DFT results

gaseous SiCl3(NiPr2)⁻, doublet, anion of: trichloro(diisopropylamino)silane by ωB97X-D3(BJ) -> largest Cl-Si-N angle 104 degrees